r2SCAN with HSE06 band edges gives C on Ge's site in diamond-cubic Ge [Fd-3m] (in the growth that favours it most, with chemical potentials relative to the elements of 0 eV for C and 0 eV for Ge) (remark: an unsure finite-size correction; the defect may not keep this charge in a larger cell; not checked against measurements) a formation energy with Fermi level at valence band top (charge -1) of 3.65 eV. r2SCAN+rVV10 gives the reaction Ti(HCOO)4* + 4 H* (on O) → Ti vacancy holding 4 H + Ti(HCOO)4(g) at a top Ti atom (originally bonded to 5 O) on bare anatase TiO2(101) (1.55 nm² cell) (remark: not checked against measurements; the last uptake includes an O atom's return to its site) a desorption energy of the etch product of 3.65 eV. HSE06 ΔSCF on r2SCAN+rVV10 geometries gives a C atom (in CO; bonded to O, and to O and Si of the surface) of reacted CO (inserted into a surface Si-O bond) on dried amorphous SiO2, with strained, exposed Si and 1.4 free OH per nm² (coverage 0.69 per nm²) (remark: not checked against measurements; one small patch, and a learned potential made the glass; the surface is metastable, as it has a lower form; other products may be lower; less sure, as electrons probably drifted into a level that the hole pulls down) a core-level C 1s binding-energy shift (relative to C bonded to O in gaseous CO) of -1.79 eV. RPBE//rev-vdW-DF2 gives the surface reaction CH3OH_ads → CH2OH_ads + H_ads on Mo(110) with 10.7 × 10¹⁴ cm⁻² of preadsorbed F (1.12 nm² cell) (remark: the layer rearranges into a lower form than its reference; the layer has a lower arrangement that the search missed; the barrier may be too high, as the path starts above the reactants' lowest state; counts from the reactant's rearranged layer; the top may be too high, as its layer is in a higher form than the reactant's) an activation barrier from the adsorbed reactant of 1.35 eV. r2SCAN predicts that interstitial F in 4H-SiC [P63mc] (4H polytype, charge +1) has a Bader charge of C (one atom 2.7 Å from the defect's centre) of -2.76 e, a Bader charge of Si (one atom 2.8 Å from the defect's centre) of 2.75 e, a Bader charge of C (mean over 2 atoms 2.9 Å from the defect's centre) of -2.70 e, a Bader charge of Si (one atom 2.9 Å from the defect's centre) of 2.73 e, a Bader charge of Si (one atom 3.0 Å from the defect's centre) of 2.73 e and a Bader charge of C (one atom 3.2 Å from the defect's centre) of -2.71 e. HSE06 ΔSCF on r2SCAN geometries predicts that an In atom (with a share of the trapped electrons; neighbours O at 2.11, 2.13 and 2.21 Å; nearest metal In at 2.93 Å; 2.74 Å from the defect) at interstitial H (charge -1; as a hydroxyl; nearest metals Ga at 2.5 Å, Ga at 2.6 Å, In at 2.7 Å, In at 2.7 Å and In at 2.8 Å) in amorphous indium gallium zinc oxide with an atomic ratio of In:Ga:Zn = 2:1:1 (remark: not checked against measurements; a learned potential made the glass; metals trap two of the electrons, and in HSE06 such forms are almost never as stable as charge +1; includes a lasting rearrangement of the glass; without the cell's charged background, about 0.2 eV higher per unit of positive charge) has a core-level In 3d binding-energy shift (relative to its element's mean in the defect-free film) of -0.16 eV. HSE06 predicts that a defect pair of an Al-on-Si substitution and a N-site vacancy in beta-Si3N4 [P6_3/m] (charge +1, spin 1/2, on the N site with 3 Si at a mean 1.73 Å, about Cs symmetry, nucleus: N with 3 Si at 1.69 to 1.77 Å, 1.69 Å from the atom with the most spin) (remark: this charge is never the stable one) has an isotropic ¹⁴N hyperfine coupling a of 14.2 MHz, an axial ¹⁴N hyperfine coupling b (A∥ = a + 2b) of 2.34 MHz, a quadrupole coupling eQVzz/h of ¹⁴N of -2.08 MHz, a field-gradient asymmetry η of 0.25, a net spin on the atom (in its Voronoi cell) of 0.046 electrons and a net s spin on the atom (in its PAW sphere) of 0.005 electrons. r2SCAN gives polar orthorhombic (Pca21) HfO2 with Si on 6.25% of the cation sites and uncompensated vacancies on 1.56% of the O sites (stress-free, one quasi-random Hf30Si2O63 cell) (remark: not checked against measurements) a lattice constant a of 5.272 Å, a lattice constant b of 4.996 Å and a lattice constant c of 5.016 Å. r2SCAN predicts that Be on Ga's site next to interstitial H in beta-Ga2O3 [C2/m] (charge 0, at a 4-fold site of Ga, Cs symmetry, local vibrational mode: the 2nd highest of 3, a bend or wag of H across its bond to O) has a share of the mode's kinetic energy (on the defect's H) of 0.84, a share of the mode's kinetic energy (on the defect's Be) of 0.09 and a share of the mode's kinetic energy (on an O 0.97 Å from the defect's H) of 0.03. rev-vdW-DF2 gives the reaction Ru(EtCp)* + H* → Ru* + EtCpH* on Ru(10-15) (EtCpH: 1-ethylcyclopentadiene) (remark: this method puts whole depositions too far uphill) a reaction energy (each species adsorbed separately) of 0.80 eV. PBEsol at r2SCAN's lattice predicts that a defect pair of a Si-on-Ga substitution and a Ga-site vacancy in InGaZnO4 [P2/m] (Ga and Zn ordered in rows, charge -2, C1 symmetry, local vibrational mode: the highest of 4, mainly a stretch of O-Si) (remark: its lab check passed, but had no case like this) has a harmonic wavenumber of 943 cm-1. rev-vdW-DF2 on r2SCAN+rVV10 geometries predicts that the reaction Si-H + NH3 → Si-NH2 + H2 of one molecule with one Si-H bond in non-crystalline SiCN hydrogenated to 39 at.% H (cell formula Si36N22C28H54) (at the bond with the lowest transition state found) (remark: barely checked against measurements; the glass is a bond-switching model; probably about 0.2 eV too low, to judge by coupled cluster on molecules) has an activation barrier (from the molecule's lowest state beside the bond) of 1.15 eV. r2SCAN+rVV10 on r2SCAN geometries predicts that an extra Co atom in amorphous GeSe2 (Fermi level at mid-gap) (remark: not checked against measurements; a learned potential made the glass; the guest binds to a flaw of the glass in some cells) has a most stable charge state of 0.00 e. r2SCAN-D4/SMD//B3LYP-D4 predicts that the reaction of SiF3-OPO(OH)2 (phosphosilicate glass model cluster) with liquid water to break the Si–O bond (3 further explicit waters, in pure water, associative path) (remark: this method missed its lab check) has a Gibbs energy of the reactant complex relative to the separated reactants (25 °C) of -26.8 kJ/mol, a Gibbs energy of the first transition state relative to the separated reactants (Si-O forms, 25 °C) of -10.6 kJ/mol, a Gibbs energy of the first intermediate relative to the separated reactants (adduct, 25 °C) of -35.6 kJ/mol, a Gibbs energy of the second transition state relative to the separated reactants (H transfer, 25 °C) of -32.8 kJ/mol, a Gibbs energy of the second intermediate relative to the separated reactants (adduct, 25 °C) of -46.7 kJ/mol and a Gibbs energy of the third transition state relative to the separated reactants (Si-O breaks, 25 °C) of -28.9 kJ/mol. PBE0-D3(BJ)/SMD//B3LYP-D4 predicts that Ge-Si bond breaking by HF2⁻(aq) in SiGe modeled as a Ge(OH)2F-SiH3 cluster (3 further explicit waters, etchant at 1 mol/L, associative path) (remark: this method missed its lab check) has a Gibbs energy of the reactant complex relative to the separated reactants (25 °C) of 18.6 kJ/mol, a Gibbs energy of the first transition state relative to the separated reactants (Ge-F forms and H transfer, 25 °C) of 25.4 kJ/mol, a Gibbs energy of the first intermediate relative to the separated reactants (adduct, 25 °C) of 9.7 kJ/mol, a Gibbs energy of the second transition state relative to the separated reactants (Ge-F forms and H transfer, 25 °C) of 71.0 kJ/mol, a Gibbs energy of the second intermediate relative to the separated reactants (adduct, 25 °C) of 37.5 kJ/mol and a Gibbs energy of the third transition state relative to the separated reactants (Ge-Si breaks, 25 °C) of 157.1 kJ/mol. r2SCAN+rVV10 gives a Pca2_1 Hf0.5Zr0.5O2 (111) slab in vacuum (5 cation layers) (polar axis c, Hf and Zr in alternate planes, with 1 HCl taken up on each face per 45 Å² cell) (remark: not checked against measurements) a mean bond length of O bound to 4 cations (at the polarization's negative face) of 2.19 Å, a mean Bader charge of O bound to 4 cations (at the polarization's negative face) of -1.33 e, a mean bond length of OH bound to 2 cations (at the polarization's negative face) of 2.15 Å and a mean Bader charge of OH bound to 2 cations (at the polarization's negative face) of -0.69 e.